{"compound": "the product complex of the gas-phase protolysis Sb(N(CH3)2)3 + HCOOH → Sb(N(CH3)2)2(HCOO) + HN(CH3)2", "system": "singlet", "method": "ωB97X-D3(BJ)", "Sb-N distance (bond that the reaction breaks) [Å]": 2.69, "Sb-N Mayer bond order (bond that the reaction breaks)": 0.16, "H-O distance (bond that the reaction breaks) [Å]": 2.73, "H-O Mayer bond order (bond that the reaction breaks)": 0.00, "Sb-O distance (bond that the reaction forms) [Å]": 2.09, "Sb-O Mayer bond order (bond that the reaction forms)": 0.72}